DFT results

- AlBNSb (R3m): DFT (PBEsol) N(E) within ~0.2 eV of EF 0.147 states/eV per atom, average Fermi velocity 5.249 10⁵ m/s